## cubic boron arsenide, Pb$_\text{B}$
HSE06 results
remark: a further charge may be stable; this method missed its lab check
highest stable defect charge state: 1 e
lowest value of q among the stable charge states: 0.00 e

## MgZn$_{3}$Se$_{4}$ (P-43m), Ag$_\text{i}$, chemically ordered alloy
HSE06 results
remark: a lower state may be missing; this method missed its lab check
highest stable defect charge state: 1 e
lowest value of q among the stable charge states: 0.00 e

## zinc-blende indium antimonide, Li$_\text{i}$
r2SCAN+rVV10 with HSE06 band edges results
remark: a lower state may be missing; this method missed its lab check
highest stable defect charge state: 1 e
lowest value of q among the stable charge states: 0.00 e

## ferroelectric lithium tantalate, Se$_\text{O}$
DD-RSH-CAM results
remark: a further charge may be stable
highest stable defect charge state: 4 e
lowest value of q among the stable charge states: 0.00 e